Q: What does r2SCAN+rVV10 give for the reaction HfCl4 → HfCl3* + Cl* at a full inhibitor layer of benzoic acid (bound by PhCOOH → C7H5O2* + ½ H2; 5.4 per nm²) on bare Cu(111) slab (surface cell area 1.48 nm²) (remark: not checked against measurements; includes a rearrangement of the surface; the inhibitors move aside, over an unknown barrier)?
A: The reaction energy (from the separated reactants to the adsorbed products) is -0.50 eV.

Task: estimate the transition-state theory on rev-vdW-DF2//r2SCAN+rVV10 result for bis(ethylcyclopentadienyl)ruthenium adsorbed on a full inhibitor layer of (dimethylamino)trimethylsilane (bound by SiMe3(NMe2) → SiC3H9* + C2H6N*; 1.1 per nm²) on Ru(0001) with a (2×2) overlayer of 0.25 ML O in hcp hollow sites (surface cell area 1.76 nm²) (remark: not checked against measurements; with estimated vibrations).
Answer: Arrhenius activation energy of molecular desorption (250 °C) 0.72 eV, log10 of the rate constant of molecular desorption in s⁻¹ (150 °C) 9.7, log10 of the rate constant of molecular desorption in s⁻¹ (250 °C) 11.3 and log10 of the rate constant of molecular desorption in s⁻¹ (350 °C) 12.4

Q: What does rev-vdW-DF2//r2SCAN+rVV10 give for the reaction MoCl5 → MoCl4* + Cl* at a full inhibitor layer of acetic acid (bound by AcOH + OH* → C2H3O2* + H2O; 4.1 per nm²), less one molecule per cell, on amorphous MoO3 with 4.1 OH per nm² (a model of molybdenum's native oxide) (1.46 nm² cell) (remark: not checked against measurements; a product has no bond to the surface, and might desorb; a structure isn't fully relaxed; may be too low, as electrons probably enter the slab's coarsely sampled conduction band; one patch of a glass that a learned potential made; the reference layer relaxed to a lower form)?
A: The reaction energy (from the separated reactants to the adsorbed products) is -1.28 eV.

Q: What does r2SCAN+rVV10 give for the reaction O-[C3H9Si]* + Mn(iPr-amd)2 → O-Mn(iPr-amd)* + [C3H9Si]iPr-amd (Mn(iPr-amd)2 = bis(N,N'-diisopropylacetamidinato)manganese) at a full inhibitor layer of (dimethylamino)trimethylsilane (bound by SiMe3(NMe2) + H* → SiC3H9* + C2H7N; 2.8 per nm²) on a-SiO₂ (4.1 OH/nm²) (surface cell area 1.45 nm²) (remark: not checked against measurements; a higher saddle may lie on the way; an unconfirmed saddle; one patch of a glass that a learned potential made; the slab has a lower form)?
A: The transition-state energy (relative to the separated reactants) is 2.56 eV and the activation barrier (from the adsorbed state) is 3.42 eV.

Q: What does transition-state theory on rev-vdW-DF2//r2SCAN+rVV10 give for the reaction HfCp(OMe)3 → Hf(C5H5)(OMe)2* + OMe* (HfCp(OMe)3 = (cyclopentadienyl)trimethoxohafnium) on disordered RuO₂ on Ru(0001) with an OH density of 3.8 nm⁻² (ruthenium native-oxide model) (1.57 nm² slab cell, gas phase at 10 Pa) (remark: this method missed its lab check on sticking probabilities; includes a change of the surface's moments; includes a rearrangement of the surface; its electronic state is in doubt; one patch of a glass that a learned potential made; the product can fall back, so it assumes a further step that takes 1 s; the saddle may be that of another motion; with estimated vibrations)?
A: The log10 of the net rate per site in s⁻¹, ignoring competing reactions (150 °C) is -11.9, the log10 of the net rate per site in s⁻¹, ignoring competing reactions (250 °C) is -10.7, the log10 of the net rate per site in s⁻¹, ignoring competing reactions (350 °C) is -12.1 and the log10 of the net rate per site in s⁻¹, ignoring competing reactions (450 °C) is -13.2.

Task: estimate the r2SCAN+rVV10 result for the reaction MoF6 → MoF4* + F* + F* at a full inhibitor layer of butanal (bound by butanal → C4H7O* + ½ H2; 5.9 per nm²), less one molecule per cell, on bare Mo(110) slab (surface cell area 1.54 nm²) (remark: not checked against measurements; from a constrained structure, not a true saddle; the inhibitors move aside, over an unknown barrier; the top may be a constrained point on the way into the layer).
Answer: transition-state energy (relative to the separated reactants) -1.31 eV

Task: estimate the rev-vdW-DF2//r2SCAN+rVV10 result for the reaction Ru(EtCp)2 → C14H17Ru* + H* (by C-H scission, on the surface's metal atoms; Ru(EtCp)2 = bis(ethylcyclopentadienyl)ruthenium) at a full inhibitor layer of 2,2,6,6-tetramethyl-3,5-heptanedione (enol) (bound by Hthd → C11H19O2* + ½ H2; 1.7 per nm²), less one molecule per cell, on TiN (100), bare (surface cell area 1.78 nm²) (remark: not checked against measurements; other bonds change too).
Answer: reaction energy (from the separated reactants to the adsorbed products) 0.03 eV

Task: estimate the transition-state theory on rev-vdW-DF2//r2SCAN+rVV10 result for bis(ethylcyclopentadienyl)ruthenium adsorbed on a full inhibitor layer of (dimethylamino)trimethylsilane (bound by SiMe3(NMe2) → SiC5H14N* + ½ H2; 2.0 per nm²) on uncovered t-W₂N(001), β-Mo₂N prototype (surface cell area 1.46 nm²) (remark: not checked against measurements; its electronic state is in doubt; the slab has a lower form; with estimated vibrations).
Answer: Arrhenius activation energy of molecular desorption (250 °C) 0.80 eV, log10 of the rate constant of molecular desorption in s⁻¹ (150 °C) 8.7, log10 of the rate constant of molecular desorption in s⁻¹ (250 °C) 10.5 and log10 of the rate constant of molecular desorption in s⁻¹ (350 °C) 11.8

Q: What does optB88-vdW//r2SCAN+rVV10 give for the reaction O-[C3H9Si]* + Y(MeCp)3 → O-Y(MeCp)2* + [C3H9Si]MeCp (Y(MeCp)3 = tris(methylcyclopentadienyl)yttrium) at a full inhibitor layer of (dimethylamino)trimethylsilane (bound by SiMe3(NMe2) + H* → SiC3H9* + C2H7N; 2.5 per nm²), less one molecule per cell, on a-HfO₂ (6.7 OH/nm²) (surface cell area 1.19 nm²) (remark: not checked against measurements; one patch of a glass that a learned potential made)?
A: The reaction energy (from the separated reactants to the adsorbed products) is -0.08 eV and the reaction energy (from the separated reactants to the separated products) is 0.81 eV.

Q: What does HSE06-D3(BJ)//r2SCAN+rVV10 give for H2 adsorbed on Cu2O(100) with 5.6 bridging OH per nm² (a model of copper's native oxide), carrying the product of O-H* + Mo(NMe2)4 → O-Mo(NMe2)3* + HNMe2 (surface cell area 1.43 nm²) (remark: not checked against measurements)?
A: The molecular adsorption energy (negative if bound) is -0.05 eV.

Q: What does transition-state theory on r2SCAN+rVV10 give for the reaction [C6H6N]* + Ru(tmm)(CO)3 → [C6H6N]Ru(tmm)(CO)2* + CO (Ru(tmm)(CO)3 = tricarbonyl(trimethylenemethane)ruthenium) at a full inhibitor layer of aniline (bound by aniline → C6H6N* + ½ H2; 3.0 per nm²), less one molecule per cell, on bare Rh(111) slab (0.99 nm² slab cell, gas phase at 10 Pa) (remark: not checked against measurements; from a constrained structure, not a true saddle; r2SCAN+rVV10's magnetism here may be an artefact; with estimated vibrations)?
A: The Arrhenius activation energy of the reaction from the adsorbed state (250 °C) is 0.22 eV, the log10 of the prefactor of the reaction from the adsorbed state in s⁻¹ (250 °C) is 11.3, the log10 of the rate constant of the reaction from the adsorbed state in s⁻¹ (250 °C) is 9.2, the log10 of the reverse rate constant in s⁻¹ (250 °C) is 1.1 and the log10 of the forward rate per site in s⁻¹, ignoring the reverse reaction (250 °C) is 2.8.

Q: What does transition-state theory on rev-vdW-DF2//r2SCAN+rVV10 give for bis(cyclopentadienyl)nickel adsorbed on Si(100)-2×1:H, with a single H on every dimer atom (1.18 nm² slab cell, gas phase at 10 Pa) (remark: not checked against measurements)?
A: The log10 of the equilibrium fractional coverage by the intact molecule, ignoring reactions (250 °C) is -8.2.

Task: estimate the transition-state theory on rev-vdW-DF2//r2SCAN+rVV10 result for Mo(CO)6 adsorbed on a full inhibitor layer of trimethoxy(phenyl)silane (bound by SiPh(OMe)3 + H* → SiC8H11O2* + CH4O; 1.8 per nm²), less one molecule per cell, on a-Al₂O₃ (7.2 OH/nm²) (1.11 nm² slab cell, gas phase at 10 Pa) (remark: not checked against measurements; one patch of a glass that a learned potential made; the slab has a lower form; with estimated vibrations).
Answer: log10 of the equilibrium fractional coverage by the intact molecule, ignoring reactions (250 °C) -7.3

Q: What does r2SCAN+rVV10 give for the reaction TaCl5 → TaCl4* + Cl* at a full inhibitor layer of aniline (bound by aniline → C6H6N* + ½ H2; 2.7 per nm²) on bare W(110) slab (surface cell area 1.48 nm²) (remark: an unconfirmed saddle)?
A: The Bader charge of the reacting W atom at the transition state is 0.21 e, the Bader charge of the reacting Ta atom at the transition state is 2.38 e and the Bader charge of the reacting Cl atom at the transition state is -0.66 e.

Q: What does rev-vdW-DF2//r2SCAN+rVV10 give for the reaction Ru(acac)2(CO)2 → Ru(acac)(CO)2* + acac* (Ru(acac)2(CO)2 = bis(acetylacetonato)dicarbonylruthenium) on wurtzite CoO(0001) with 5.7 bridging OH per nm² (a model of cobalt's native oxide) (1.40 nm² cell) (remark: r2SCAN+rVV10 missed its lab check on barriers; a lower path may exist; a lower, reacted state exists; this method nearly closes the oxide's gap)?
A: The activation barrier (from the adsorbed state) is 1.29 eV.

Q: What does transition-state theory on rev-vdW-DF2//r2SCAN+rVV10 give for the reaction C2H5O* + H2O → EtOH + OH* at a full inhibitor layer of ethanol (bound by EtOH → C2H5O* + ½ H2; 5.4 per nm²) on bare Co(0001) slab (1.47 nm² slab cell, gas phase at 10 Pa) (remark: r2SCAN+rVV10 missed its lab check on layers' densities and losses; the top comes before the co-reactant splits)?
A: The log10 of the reverse rate constant in s⁻¹ (250 °C) is 11.8 and the log10 of the reaction probability per collision (250 °C) is -6.9.